| Crystal | Symmetry | Method | Volume [Å³ per atom] |
|---|---|---|---|
| Ge1 Se3 Te1 Zr1 | Cmc2₁ | r2SCAN+rVV10 | 26 |
| Au3 Rh2 Zn4 | P-3m1 | r²SCAN | 15 |
| Ca1 Cl4 F4 Pb3 | P4mm | r²SCAN | 20 |
| Ir1 Li2 Mg2 Ni1 Sn2 | P-4m2 | r²SCAN | 16 |
| Au2 Ca1 Ge1 Se4 | I222 | r2SCAN+rVV10 | 26 |
| Ir1 Ru5 Ti6 | Immm | r²SCAN | 14 |
| Au1 C1 Cr1 Sc2 | P4/mmm | r²SCAN | 16 |
| Y4InTe3 | Cmmm | r2SCAN+rVV10 | 29 |
| stannic sulfide (SnS₂) | I-42d | r2SCAN+rVV10 | 27 |
| Cs2 O12 Pu3 Tl1 | C2/m | r²SCAN | 18 |
| SmGdO2S | P3m1 | r²SCAN | 17 |
| Ge2 Mg2 Ni1 Pd1 | Ibam | r²SCAN | 17 |